First-principles data

formula	symmetry	system	theory	density of states within about 0.4 eV of the Fermi level [states/eV per atom]
Ge2SiTi5	Fmmm, #69	neutral Ti antisite on the Ge site, supercell size: 32 atoms	SCAN+rVV10	0.945